{"formula": "cubic CIn2La6N", "sg": "Fm-3m", "xc": "r2SCAN", "volume per atom [A^3/atom]": 28}
{"formula": "monoclinic BiBr4Hg2Tl", "sg": "Cm", "xc": "r2SCAN+rVV10", "volume per atom [A^3/atom]": 33}
{"formula": "monoclinic BaGaS4Sb", "sg": "P21/m", "xc": "r2SCAN+rVV10", "volume per atom [A^3/atom]": 27}
{"formula": "monoclinic Br4MgNaTl", "sg": "P21/m", "xc": "r2SCAN+rVV10", "volume per atom [A^3/atom]": 31}
{"formula": "cubic FeNiTi4", "sg": "F-43m", "xc": "r2SCAN", "volume per atom [A^3/atom]": 15}
{"formula": "orthorhombic As4Ba3Pd4", "sg": "Pmmm", "xc": "r2SCAN", "volume per atom [A^3/atom]": 24}
{"formula": "cubic FO18Ru6Sr4", "sg": "I23", "xc": "r2SCAN", "volume per atom [A^3/atom]": 13}
{"formula": "Ti4PdZn3", "sg": "Pmma", "xc": "r2SCAN", "volume per atom [A^3/atom]": 15}
{"formula": "monoclinic Ag2O4P", "sg": "P21/m", "xc": "r2SCAN", "volume per atom [A^3/atom]": 15}
{"formula": "Cs6Ni5F16", "sg": "Cmce", "xc": "r2SCAN+U", "volume per atom [A^3/atom]": 18}
{"formula": "tetragonal BeCl5K3", "sg": "I4/mcm", "xc": "r2SCAN+rVV10", "volume per atom [A^3/atom]": 25}
{"formula": "tetragonal F8RbRe", "sg": "P4/nmm", "xc": "r2SCAN", "volume per atom [A^3/atom]": 14}
{"formula": "hexagonal Al3Co2NiZr3", "sg": "P-62m", "xc": "r2SCAN", "volume per atom [A^3/atom]": 16}
{"formula": "cubic Cs2F6NaNb", "sg": "Fm-3m", "xc": "r2SCAN", "volume per atom [A^3/atom]": 18}
{"formula": "rhombohedral Cu2PdSc4Zn", "sg": "R-3m", "xc": "r2SCAN", "volume per atom [A^3/atom]": 18}
{"formula": "monoclinic GaGe2La2", "sg": "C2/m", "xc": "r2SCAN", "volume per atom [A^3/atom]": 25}